Computed values

r2SCAN+U run on Be2MnO4 (Cmmm) finished: K0 = 229 GPa
r²SCAN run on ScOsSi (P-62m) finished: K0 = 193 GPa
GGA-PBE run on CuBe3 (R3m) finished: K0 = 134 GPa
r²SCAN run on CuGa5S4 (I-4) finished: K0 = 66 GPa
r2SCAN+rVV10 run on RbP4N7 (Pnma) finished: K0 = 138 GPa
r²SCAN run on TaGeSi (P3212) finished: K0 = 179 GPa
r²SCAN run on CsReON2 (Pbcm) finished: K0 = 22 GPa
r2SCAN+rVV10 run on Tm2Te3 (Fddd) finished: K0 = 38 GPa
GGA-PBE run on Eu3Ta2O3N4 (I4/mmm) finished: K0 = 164 GPa
r²SCAN run on Na3H2(BH4) (Cc) finished: K0 = 16 GPa
r²SCAN run on Ra2CeO4 (I4/mmm) finished: K0 = 92 GPa
GGA-PBE run on TmCo3B2 (P6/mmm) finished: K0 = 214 GPa